Simulation summary

Compound; Symmetry; System; observed; Functional; Remark; Result
Al2Te5; C2/m, no. 12; -; -; optB86b-vdW; -; magnetic moment per atom 0.00 μB per atom
Ba11Bi10; Immm; -; -; r2SCAN+rVV10; -; formation energy per atom -1.14 eV/atom
inverse spinel NiFe2O4; Imma, no. 74; -; "NiFe2O4 (inverse spinel, Fd-3m): ordered moment = 4.73 μB (for Fe, octahedral B site, neutron diffraction); NiFe2O4 (spinel, Fd-3m): saturation magnetisation = 0.341 T (300 K)"; r2SCANh; -; "max. atomic moment 3.94 μ_B; saturation magnetization 0.33 T; energy gain of the FM state over the most stable alternative spin configuration -225 meV per magnetic atom"
rocksalt SrO; Fm-3m, no. 225; -; density = 5.1 g/cm³ (rock-salt), cohesive energy = 5.205 eV per atom; r2SCAN meta-GGA; -; "ρ_calc 5.01 g/cm3; cohesive energy Ec 5.29 eV/atom"
Nb2NiSi2 (20-1) surface; C2/m, no. 12; -; -; the study of adsorption in HSE06+D4 (starting from r2SCAN's structures); -; energy change on oxygen adsorption using the HSE06 hybrid functional with Grimme's D4 dispersion -0.972 eV
Fe3Co3Si2; Pmmm, no. 47; -; -; r2SCAN meta-GGA; -; formation energy per atom -0.32 eV/atom
monoclinic Cu6Sn5 (010) surface; -; -; -; r2SCAN meta-GGA; -; work function 4.39 eV
Gd2S3-type Sc2O3; Pnma; -; Sc2O3 (Ia-3): band gap = 5.7 eV; HSE06 hybrid DFT; -; computed min. direct gap 3.97 eV
HgCd4Te5; I-4m2; -; -; a fit to the RPA's screening (on r2SCAN's bands); -; screening parameter μ 1.12 Å⁻¹
TlBiF4; P2_1/m, no. 11; -; -; r2SCAN+rVV10; -; magnetic moment per atom 0.00 μB per atom
BaZrO3; P63/mmc; -; -; DD-r2SCANH with spin-orbit coupling; -; offset of the lowest direct gap above the band gap computed with DD-r²SCANH 0.00 eV
Cr3Si-type Nb3Pt (321) surface; -; -; -; DFT (PBEsol); -; surface energy per unit area 2.72 J/m2
Ta4N5; I4/m, no. 87; -; -; r2SCAN meta-GGA; with spin-orbit coupling; decomposition energy ΔEd (compound minus competing phases) 51 meV atom⁻¹
Ca3MoO6; P2_1/c, no. 14; -; -; r2SCAN meta-GGA; -; "elastic shear modulus 67 GPa; Young's modulus 172 GPa"
MgPd6Sb (201) surface; P4/mmm, no. 123; -; -; r2SCAN meta-GGA; -; work function 4.61 eV
ZnIn4P4S; R3m, no. 160; Li_i; -; the study of a defect (r2SCAN, against HSE06's band edges); -; "defect formation energy E_f (EF at midgap, most favorable chemical potentials) 0.12 eV; energy to form the interstitial from its elemental reservoir at a mid-gap Fermi level -1.16 eV"